Calculated properties

Crystal	Space group	Case	Functional	Remark	Result
PbSe2	Pa-3	-	TM	doubtful: it includes the strain energy of another functional's geometry	ΔEf -0.29 eV per atom
AlGa6Y	P4/mmm	neutral Ga vacancy (site 1 of 2), 64-atom cell, from the pure elements	r²SCAN	-	E_form 0.47 eV
AuTa4	-	(001) film, about 11 Å thick ({110} on the underlying cubic axes), with Mo for the outermost Ta	r²SCAN	-	density of states within about 0.2 eV of the Fermi energy 0.803 states/eV per atom
Ir2PdNi	R-3m	(11-20) surface, 8.1 Å film	SOGGA	-	density of states within about 0.2 eV of the Fermi energy 1.617 states/eV per atom
CuTa2O6	Imm2	(100) surface, 11.3 Å film	r2SCAN+D3(BJ)-ATM	doubtful: it includes the strain energy of another functional's geometry	specific surface energy 1.26 J/m2
SnNi2Nb(110) slab	Fm-3m	13.0 Å film	LDA	-	density of states within about 0.2 eV of the Fermi energy 0.608 states/eV per atom
CuO	P4_2/mmc	Mo substitutional on Cu, 1 in 16	r²SCAN	-	substitutional energy -2.10 eV
Pd3Ge	I4/mcm	-	LDA	-	density of states within about 0.4 eV of the Fermi energy 0.350 states/eV per atom
Pt9ZnIn2	P4/mmm	neutral Pt vacancy (site 1 of 4), 24-atom cell	r²SCAN	-	mean outward relaxation of the nearest neighbours around the defect -0.046 Å; largest displacement of a host atom 0.072 Å
AuPtCa2	Amm2	neutral Pt-on-Au antisite defect, 24-atom cell	r2SCAN+SOC	-	density of states within about 0.4 eV of the Fermi energy 0.360 states/eV per atom
ZrNi4Ga	F-43m	Cd substituting for Ga, 1 in 4	r²SCAN	-	substitutional energy 0.43 eV
SnBa2Te3(11-20) slab	P-3m1	4.8 Å film	HISS+SOC	-	electron affinity 2.14 eV
NbTaN2	Imm2	-	r²SCAN	-	lattice constant a 2.903 Å; length of lattice vector b 2.907 Å; lattice constant c 10.28 Å
Sr2Cs2PAs	P4mm	-	LC-ωPBE	-	bulk modulus K 22 GPa
Ga2NP	Cm	-	PBEsol	-	cell volume per atom 15.4 A^3/atom
HgTeSe2	-	S substitutional on Se in a sheet, 1 in 24	r²SCAN	-	electron affinity 3.82 eV
A15 PtTi3	-	-	PBEsol+DMFT	-	maximum dynamically screened moment of a d shell in the paramagnetic state 0.198 μ_B; highest instantaneous on-site magnetic moment of the d electrons 1.642 μ_B; quasiparticle mass enhancement factor m*/mb 1.204
MoW	-	(111) film, about 7 Å thick, with Ta for the outermost W	HISS	-	density of states within about 0.2 eV of the Fermi energy 0.405 states/eV per atom
PdHf6Sb	Pm-3	-	WC	-	density of states within about 0.4 eV of the Fermi energy 0.958 states/eV per atom
PdCo4Ti5	P4/mmm	-	BEEF-vdW	-	density of states within about 0.4 eV of the Fermi energy 1.090 states/eV per atom; spin polarisation in the vicinity of the Fermi level 22.38 %; highest spin magnetic moment among all atomic sites 0.867 μ_B
Ti3SiGe2	P6_3/mmc	neutral Si vacancy, 36-atom cell, from the pure elements	r²SCAN	-	E_form 2.63 eV
Cu3Sr5	Fmmm	Mn substitutional on Cu (8-fold site), 1 in 12	PBEsol	-	substitutional energy 1.44 eV
SnBa3Cl2	-	(010) film, about 10 Å thick (on the ordered crystal's own axes), with Ca for the outermost Ba	r²SCAN	-	calculated minimum direct band gap 0.283 eV
Ga8As3Sb5	Pm	neutral Sb vacancy (site 1 of 5), 32-atom cell, from the pure elements	PBEsol	doubtful: a label or description may not fit the structure that was computed	E_form 2.35 eV
Hf5Ge3	P6_3/mcm	Mo substitutional on Ge, 1 in 12	HSE06	-	density of states within about 0.4 eV of the Fermi energy 0.424 states/eV per atom
TaSi2	P3_112	Mo substitutional on Si, 1 in 18	HSE06	-	density of states within about 0.4 eV of the Fermi energy 0.278 states/eV per atom
GaNi6Ta	P-6m2	neutral Ni vacancy (site 2 of 2), 24-atom cell, from the pure elements	r²SCAN	-	E_form 1.57 eV
Al8Nb	C2/m	close pair	PBEsol	-	density of states within about 0.4 eV of the Fermi energy 0.472 states/eV per atom
La2AsSe	Pmmn	Sb substitutional on As, 1 in 8	r2SCAN+D3(BJ)	-	density of states within about 0.4 eV of the Fermi energy 0.398 states/eV per atom
Cu2Rh3Y	P6/mmm	La substitutional on Y, 1 in 6	r²SCAN	-	substitutional energy -0.14 eV
stannite-type ZnCu2SiTe4	-	Sn substitutional on Zn, 1 in 4	HSE06	doubtful: it includes the strain energy of another functional's geometry	substitutional energy 1.94 eV
NbHf2Te6	-	neutral Te vacancy (next to 1 Hf and 2 Nb) in a sheet, 27-atom cell, from the pure elements	LDA	doubtful: it includes the strain energy of another functional's geometry	E_form 1.73 eV